Calculated properties

SevenNet-l3i5 (machine-learned potential) run on pyrochlore Cd₂Ta₂O₇, +4.5% biaxial (110) strain at constant perpendicular cell length finished: energy relative to the unstrained structure = 55.80 meV per atom, half-trace of the in-plane stress tensor (compression negative) = 13.66 GPa
PET-OMat-S (machine-learned potential) run on NiCuAl₂ in P4/mmm, ε_[001] = +1%, uniaxial finished: energy relative to the unstrained structure = 0.231 meV per atom, applied uniaxial stress (σ > 0 for tension) = 0.569 GPa
MACE-MPA-0 (machine-learned potential) run on BaCuCoAs₂ in I-4m2, (001) biaxial strain, ε = -3% finished: energy relative to the unstrained structure = 7.466 meV per atom, half-trace of the in-plane stress tensor (compression negative) = -1.921 GPa
SevenNet-0 (machine-learned potential) run on ordered Ge₀.₁Si₀.₉ in R3m, (0001) biaxial strain, ε = +1.5% finished: energy relative to the unstrained structure = 4.922 meV per atom, half-trace of the in-plane stress tensor (compression negative) = 2.483 GPa